Calculated properties

We ran r2SCAN+rVV10//rev-vdW-DF2 on CsCl-type ZrZn (remark: not checked against measurements) and found that its formation energy is -0.3 eV per atom.

When F on the O site neighboring the O vacancy in baddeleyite-type HfO₂ (charge 0, spin 1/2, on the O site with 4 Hf at a mean 2.20 Å and the O site with 3 Hf at a mean 2.08 Å, about C1 symmetry, nucleus: Hf with 6 O at 2.04 to 2.25 Å, 3.29 Å from the atom with the most spin) is calculated with HSE06 hybrid DFT (remark: hardly checked against measurements for such a metal; the orbital term is left out, and may be large; the isotropic part lacks core polarization), the principal ¹⁷⁷Hf hyperfine value (smallest in size) is 37.9 MHz, the principal ¹⁷⁷Hf hyperfine value (middle in size) is 41.0 MHz and the principal ¹⁷⁷Hf hyperfine value (largest in size) is 53.9 MHz.

When the reaction SiH2* → SiH* + H* (decomposition of an adsorbed fragment; the group's H moves to a surface Si atom that is bonded to its site) bridging neighbouring atoms of two dimers in one row (Si and Si) on clean Si(001)-(2×1) apart from the reaction site (2.36 nm² supercell) is calculated with transition-state theory on RPBE//r2SCAN+rVV10 (remark: r2SCAN+rVV10 missed its lab check on barriers; the reference surface relaxed to a lower form), the log10 of the rate constant of crossing the barrier in s⁻¹ (400 °C) is 7.6, the log10 of the rate constant of crossing the barrier in s⁻¹ (600 °C) is 8.9, the log10 of the rate constant of crossing the barrier in s⁻¹ (800 °C) is 9.7 and the log10 of the rate constant of crossing the barrier in s⁻¹ (1000 °C) is 10.2.

When HF-adsorbed α-cristobalite SiO₂(101) (0.6 molecules/nm² on a surface already bearing 4.9 F/nm²) (1.63 nm² supercell) is calculated with rev-vdW-DF2//r2SCAN+rVV10 (remark: a rebuilt layer, which a real surface needn't reach), the shift of the vacuum level from the unmodified surface (against the potential deep in the slab) is -0.24 eV.